DFT results

According to PBEsol, La2GaTe [R-3m, no. 166] has a density of states within about 0.2 eV of the Fermi level of 0.678 states/eV per atom, a mean Fermi velocity of 3.377 10⁵ m/s, a shear modulus (Hill average) of 21.71 GPa, a Young's modulus (Hill average) of 57.55 GPa, an elastic constant C11 of 81.45 GPa and an elastic constant C12 of 30.88 GPa.